Computed values

| crystal | symmetry | functional | volume [Å³ per atom] |
|---|---|---|---|
| Ta4V3CrFe4 | P2/m, no. 10 | HSE06 hybrid DFT | 13 |
| Zn3S2Se | P-4m2, no. 115 | r2SCAN meta-GGA | 21 |